- amorphous InZnO_x (In/Zn = 1/5), O atom (bonded to 3 In and 1 Zn; 3.54 Å from the defect) at interstitial H (charge +1; as a hydroxyl; nearest metals Zn at 2.4 Å, Zn at 2.5 Å, Zn at 2.5 Å, Zn at 2.6 Å and In at 2.7 Å): LAK on r2SCAN geometries (remark: such values missed their lab check; a learned potential made the glass) C_Q(¹⁷O) 2.48 MHz
- bare monoclinic HfO2(001), surface O atom (bonded to 2 Hf, and to Si of the adsorbate; 0.1 Å below the adsorbate-free surface's top heavy atom) beside intact adsorbed trisilylamine, coverage 0.95 per nm²: r2SCAN ΔSCF on r2SCAN+rVV10 geometries (remark: its lab check passed, but had no case like this; the surface is metastable, as it has a lower form; at best metastable, as a reacted form is lower; a bond of the surface opens) binding energy Eb of the oxygen 1s level with respect to the vacuum level of the surface without adsorbates (calibrated to one measured line) 536.84 eV, ΔEB(O 1s) relative to the substrate line 0.79 eV, initial-state part of BE(O 1s) − BE(substrate O 1s) 0.40 eV, final-state term of ΔEB(O 1s) relative to the substrate peak 0.39 eV
- O absorbed interstitially just under the Si-terminated PtSi(011) surface, in the b < a < c setting, O surface density 1.3 atoms/nm², most stable site in the first 2.37 Å below the surface: rev-vdW-DF2 (remark: metastable, as a structure with a displaced host atom lies lower) maximum relaxation distance of any host atom 0.76 Å, energy cost of distorting the host lattice 1.45 eV
- GaP in F-43m, Si on P's site at the Ga core of the Lomer edge dislocation, Burgers vector 1/2⟨110⟩, line along ⟨110⟩, glide plane (001), core structure: 5/7 ring, one defect per 15.4 Å of line: r2SCAN (remark: this method missed its lab check in Si; the crystal between the cell's cores is strongly sheared) binding energy to the dislocation in charge state 0 (positive = attractive) 0.85 eV
- oxidation of SiF3-SiH3 (a cluster analogue of silicon) at its Si-Si linkage by H2O2 plus HCl in aqueous media, stepwise oxidation mechanism, with 3 additional explicit waters, etchant as a preformed complex at 1 M: r2SCAN-D4/SMD//B3LYP-D4 (remark: this method missed its lab check) largest free energy barrier at 25 °C measured from the reactants or any preceding minimum 36.9 kJ mol⁻¹, log10 of the reaction rate per bond in 1/s from the Eyring equation at 25 °C with the preassociated etchant complex at 1 M 6.3
- cyclo[CH2CH2CH2CH2CH2CH] adsorbed on Si/Ti-terminated C54-TiSi2(131) (axes a < b < c): rev-vdW-DF2 net charge of the adsorbed species by Bader analysis -0.62 e, ΔΦ_ads at an area of 1.11 nm² per adsorbate -0.58 eV, highest harmonic wavenumber of the adsorbate 2973 cm-1
- pristine W(110), band of the C-C stretch of C bonded to three C and Ru (mixed with the antisymmetric deformation of CH3 bonded to C; one mode per cell) at the reacting site after the step Ru(dmbd)(CO)3 → Ru(dmbd)(CO)2* + CO* (dmbd = 2,3-dimethylbutadiene), supercell cross-section 1.1 nm²: PBEsol (remark: such values missed their lab check in r2SCAN+rVV10; the product may have lower forms) harmonic wavenumber 1377 cm-1
- silicon (100) surface in the 2×1 reconstruction with one fluorine atom at each end of every dimer, etch step (*Si)2(*SiF)SiF → the surface without it + SiF2(g) (SiF2 leaving, with its neighbour's F; biaxially strained by -2%), supercell cross-section 1.14 nm²: rev-vdW-DF2//r2SCAN+rVV10 (remark: r2SCAN+rVV10 missed its lab check on barriers; for the first to leave a perfect terrace; the products lie above the transition state; the saddle covers only part of the step) reaction barrier 1.88 eV, overall Ea (max. rise from any state to a later one, incl. desorption) 3.74 eV
- diamond (carbon), Y_C, charge 0, spin 1/2, about Cs symmetry, nucleus: C with 4 C at 1.51 to 1.54 Å, 3.6 Å from the atom with the most spin, mean of 2 alike: PBEsol on HSE06 geometries isotropic ¹³C hyperfine coupling constant 7.74 MHz, dipolar part of the ¹³C hyperfine interaction, (A∥ − A_iso)/2 1.15 MHz, spin density integrated over the atom's Voronoi cell 0.009 electrons
- Ge (germanium), V_Ge-H_i complex, overall spin moment 1 μB when the defect charge is -2, 0 μB when it is -3: HISS (remark: such barriers missed their lab check, and real ones can be far lower) classical barrier to electron trapping by the defect in charge state -2, from configuration-coordinate curves 0.01 eV
- amorphous Al2O3 layer between (110)-oriented molybdenum electrodes with an additional 6.2 oxygen atoms per square nanometre, O atom (bonded to 3 Al at 1.75 to 1.94 Å; 2.4 Å from the defect's centre; 3.0 Å into the amorphous Al2O3 from the electrode's outer plane) at an O vacancy (1.2 Å outside the electrode's outer plane) in a stack: LAK ΔSCF on r2SCAN geometries (remark: atoms' shifts narrowly missed their lab check; one small model of the interface; the stack has a lower, rebuilt form) O 1s chemical shift relative to the same atom in the absence of the defect -0.06 eV
- gas-phase oxidative addition Rh(MeCp) + CH3OH → RhH(CH3O)(MeCp): PBE0-D3(BJ)//ωB97X-D3(BJ) (remark: the same calculation in ωB97M-V missed its lab check on activation energies) activation enthalpy ΔH‡ at 298 K for the triplet pathway from isolated reactants 26.9 kJ mol⁻¹
- tetragonal strontium titanate, Pd_Ti, charge -1, spin 1/2, about C1 symmetry, nucleus: Pd with 6 O at 1.99 to 2.13 Å, part of the defect and with the most spin: r2SCAN on HSE06 geometries (remark: transition-metal guests' couplings missed their lab check; some of the distortion may be the host's own; the orbital term is left out, and may be large) dipolar ¹⁰⁵Pd hyperfine coupling constant T (A∥ = A_iso + 2T) -35.0 MHz
- 2H-tungsten diselenide, N_Se, 2H polytype, at the measured lattice, charge 0, C3v symmetry, atom: the defect's N, with 3 W as neighbours: r2SCAN largest eigenvalue of the on-site force-constant matrix (all other atoms held fixed) 17.0 eV/Å², on-site force constant along the intermediate principal axis (all other atoms fixed) 16.9 eV/Å², on-site force constant along the softest direction (all other atoms fixed) 16.6 eV/Å²
- ordered Hf0.5Zr0.5O2 in Pc, C_O-Si_Hf complex, polar orthorhombic phase, Hf and Zr in alternate (001) planes, charge +1, spin 1/2, on the O site with 2 Hf and 1 Zr at a mean 2.11 Å, about C1 symmetry, nucleus: Zr with 7 O at 2.02 to 2.87 Å and 1 C at 2.45 Å, 2.45 Å from the atom with the most spin: DD-PBE0 on HSE06 geometries spin density integrated over the atom's Voronoi cell -0.009 electrons
- ZrF3(NH3)⁻ + F dissociation channel of electron attachment to an isolated ZrF4(NH3) molecule: CCSD(T)//ωB97X-D3(BJ) (remark: not checked against measurements) thermochemical onset at 0 K 6.16 eV
- the reaction SiCl3F* → SiCl2F* + Cl* on Si-terminated HfSi(210) (axes b < c < a): harmonic transition-state theory on rev-vdW-DF2 (remark: this method missed its lab check on barriers; the saddle is mainly another motion than the bond's breaking) log10 of the forward rate coefficient in s⁻¹ at 200 °C 10.6, log10 of the forward rate coefficient in s⁻¹ at 300 °C 10.9, log10 of the forward rate coefficient in s⁻¹ at 400 °C 11.1, log10 of the site-normalized backward rate constant in s⁻¹ at unit coverages, 300 °C -8.1, log10 γ at 300 °C, γ = reaction probability per gas-surface collision -0.6
- the reactant complex of the gas-phase abstraction MoO2F2 + SiCl3 → MoO2F + SiCl3F, doublet: r2SCAN-D4//ωB97X-D3(BJ) (remark: not checked against measurements) H_rel (298 K, separated reactants as zero) -14.0 kJ mol⁻¹
- CH3CH2I(ad) → CH2CH2I(ad) + H(ad) on EtCp/Ir(111) (EtCp precoverage 1.9 × 10¹⁴ cm⁻²), cell cross-section 1.61 nm^2: optB88-vdW//rev-vdW-DF2 (remark: the same calculation in rev-vdW-DF2 missed its lab check on clean surfaces' barriers; the clean surface's cell may differ in width; further bonds break past the saddle) ETS(covered) − ETS(clean), both relative to the gas phase 0.25 eV
- GaN (gallium nitride), Ru_Ga, charge state +2, total spin 1/2, point group approx. Cs: HSE06 net spin magnetization summed over all Ga sites 0.07 electrons, net spin magnetization summed over all N sites 0.28 electrons, net spin magnetization summed over all Ru sites 0.65 electrons
- 4H-SiC in P63mc, S on C's site next to a vacancy of Si, 4H polytype, charge -1, spin 1/2, on the hexagonal site of C and the quasi-cubic site of Si, about C1 symmetry, nucleus: Si with 4 C at 1.84 to 1.89 Å, 1.84 Å from the atom with the most spin: HSE06 (remark: the isotropic part lacks core polarization) isotropic hyperfine constant a(²⁹Si) 33.7 MHz, axial component b of the ²⁹Si hyperfine tensor (A∥ = a + 2b) 0.85 MHz
- (0001)-oriented α-Al2O3 with a bare surface, band of the antisymmetric deformation of CH3 bonded to Si (mixed with the umbrella of CH3 bonded to N; antisymmetric deformation of CH3 bonded to N; 5 modes per cell) at the reacting site after the step SiMe2(NMe2)2 → SiMe2(NMe2)* + NMe2*, supercell cross-section 1.4 nm²: rev-vdW-DF2 (remark: such values missed their lab check in r2SCAN+rVV10; other bonds also changed, which the equation doesn't show; the product may have lower forms) intensity-weighted average harmonic wavenumber 1407 cm-1
- PtAl2 in Fm-3m, K on Pt's site, rich limits set by the pure elements or spontaneous vacancies, ignoring other compounds: optB86b-vdW on r2SCAN geometries (remark: not checked against measurements) dissolution energy of K from bulk K (Pt-rich) 5.51 eV, dissolution energy of K from bulk K (Al-rich) 2.85 eV
- uncovered (110) surface of GeO2 with the rutile structure, ordered monolayer of the amine C10H6F17N (R-NH2 → RNH2*, R = 1H,1H,2H,2H-perfluorodecyl), 2-molecule cell, 3.74 molecules/nm²: optB88-vdW on rev-vdW-DF2 geometries (remark: this kind of calculation missed its lab check; sensitive to the slab's thickness; such changes were mostly too negative) surface-dipole contribution to the work function change on coating (vacuum-level step, no band bending) -1.88 eV